formula & space group & system & theory & remark & result \\
\hline
trigonal ZnCdSSe & P3m1 & -2.4% biaxial strain in the (0001) plane & PBE & - & volume 24.1 Å³ per atom \\
BaPbRu2O6 & I-42m & - & PBEsol & - & volume 12.4 Å³ per atom \\
La2GaYO6 & R-3 & - & r²SCAN & - & volume 13.6 Å³ per atom \\
Ge3Si2C & I-4m2 & - & LDA & without LO-TO splitting & highest zone-center phonon frequency 548 cm⁻¹ \\